Computed values

formula; system; theory; remark; result
cubic Y₂O₃; Hf_Y–Oᵢ complex, in its lowest form at each charge; DFT-r2SCAN; not checked against measurements; "relaxation volume (charge -2, Fermi level at the valence band top) 3.6 Å³; relaxation volume (charge -2, Fermi level at the conduction band bottom) -5.1 Å³"
otherwise bare GaN(101̄0); reaction H* + H* → H2(g) (recombinative desorption) at two bonded surface atoms (B-H and N-H), 1.32 nm² cell; transition-state theory on ωB97M-V//r2SCAN+rVV10; r2SCAN+rVV10 missed its lab check on barriers; "log10 of the rate constant of crossing the barrier in s⁻¹ (700 °C) 2.8; log10 of the rate constant of crossing the barrier in s⁻¹ (900 °C) 4.6; log10 of the rate constant of crossing the barrier in s⁻¹ (1100 °C) 5.9"
HF* → F* + H* on Si-terminated C54 TiSi₂(111) with 15.4 F/nm² precoverage; 1.36 nm² cell; harmonic transition-state theory on RPBE//rev-vdW-DF2; "the surface itself rearranges; the layer rearranges into a lower form than its reference; the layer has a lower arrangement that the search missed; counts from the reactant's rearranged layer; may include a further rebuilding of the surface"; "log10 of the forward rate constant in s⁻¹ (200 °C) 3.4; log10 of the forward rate constant in s⁻¹ (300 °C) 4.9; log10 of the forward rate constant in s⁻¹ (400 °C) 5.9"
clean iridium (111) surface; ordered monolayer of the amine C4H11N (R-NH2 → RNH2*, R = butyl), 5.24 molecules per nm², 1 per cell; r2SCAN+rVV10 on rev-vdW-DF2 geometries; not checked against measurements; work function of the uncoated surface 5.64 eV
wurtzite AlN co-doped with In (4.17% of cation sites) and Y (4.17% of cation sites); stress-free, one quasi-random Al44In2Y2N48 cell, lowest unconstrained path found for polarization reversal in 48 formula units; r2SCAN+rVV10; -; "volume per cation site (at the transition state) 22.01 Å³; c/a ratio (at the transition state) 1.602; calculated band gap (at the transition state) 3.64 eV"
Al(CH3)2 adsorbed on Al/Sc-terminated Al3Sc(111) precovered with 2.5 (MeCp) per nm²; 2.03 nm² cell; optB88-vdW//rev-vdW-DF2; "the same calculation in rev-vdW-DF2 missed its lab check on clean surfaces; the surface itself rearranges; may include a further rebuilding of the surface; the clean surface's cell may differ in width"; change in adsorption energy from the clean surface (positive if weaker) 0.43 eV
Si–N bond rupture upon HF attack on the silicon nitride model compound Si(NH₂)₂(OH)-NHSiH₃ in aqueous media; 6 further explicit waters, etchant at 1 mol/L, associative path; ωB97M-V/SMD//B3LYP-D4; this method missed its lab check; "Gibbs energy of the third intermediate relative to the separated reactants (adduct, 25 °C) -49.2 kJ/mol; Gibbs energy of the fourth transition state relative to the separated reactants (Si-F forms, 25 °C) -14.4 kJ/mol; Gibbs energy of the fourth intermediate relative to the separated reactants (adduct, 25 °C) -62.8 kJ/mol; Gibbs energy of the fifth transition state relative to the separated reactants (H transfer, 25 °C) -30.5 kJ/mol; Gibbs energy of the fifth intermediate relative to the separated reactants (adduct, 25 °C) -33.1 kJ/mol; Gibbs energy of the sixth intermediate relative to the separated reactants (adduct, 25 °C) -30.8 kJ/mol"
rock salt MgO; interstitial tin diffusion, path: the lowest for long-range travel, charge +4; DFT-r2SCAN; not checked against measurements; "migration barrier 3.37 eV; migration volume (positive if pressure raises the barrier) 9.3 Å³; slope of the migration barrier with tensile biaxial strain in the (001) plane (minimum over orientations) -513 meV/%; slope of the migration barrier with tensile biaxial strain in the (001) plane (maximum over orientations) 55 meV/%; slope of the migration barrier with tensile strain under uniaxial stress along [110] (minimum over orientations) -291 meV/%; slope of the migration barrier with tensile strain under uniaxial stress along [110] (maximum over orientations) 35 meV/%"
AlClF₂ on aluminum-terminated D0₂₃-structured ZrAl₃(110); -; r2SCAN+rVV10//rev-vdW-DF2; the same calculation in rev-vdW-DF2 missed its lab check; "adsorption energy (negative if bound) -2.56 eV; formation energy (against Al(s), HCl(g), HF(g) and H2(g)) -6.14 eV"
hydroxylated (001) face of monoclinic-phase HfO₂ bearing 7.6 bridging OH groups per square nanometer; Si atom (bonded to 4 F, and to O of the surface) of intact adsorbed SiF4, coverage 0.95 per nm²; r2SCAN ΔSCF on r2SCAN+rVV10 geometries; not checked against measurements; "core-level Si 2p3/2 binding-energy shift (relative to Si bonded to 4 F in gaseous SiF4) -3.13 eV; initial-state part of the Si 2p3/2 shift (relative to Si bonded to 4 F in gaseous SiF4) -1.17 eV; final-state (screening) part of the Si 2p3/2 shift (relative to Si bonded to 4 F in gaseous SiF4) -1.96 eV"
an O vacancy near the interface of orthorhombic Hf0.5Zr0.5O2(100) on amorphous Al2O3; 2.3 Å into the amorphous Al2O3 from interface 1, total charge +1, reaction: H in the O vacancy → the vacancy + H on a nearby anion; DFT-HSE06; "one path at one site in one model; the products have a lower arrangement; not checked against measurements"; "reverse barrier 0.97 eV; reaction energy (final less initial state) 2.40 eV"
fluorine-terminated m-ZrO₂(1̄11) with a F surface density of 18.0 nm⁻²; "reaction Zr(OH)3* + F* → Zr vacancy + ZrF(OH)3(g) at a top Zr atom (originally bonded to 6 F; already out on the surface, 6.4 Å from its lattice site), in a rebuilt form of the surface, 1.33 nm² cell"; rev-vdW-DF2//r2SCAN+rVV10; "not checked against measurements; a state may be metastable; includes a rearrangement of the surface; the surface has many rebuilt forms, and lower ones may exist; the surface is metastable, as it has a lower form"; desorption energy of the etch product 2.68 eV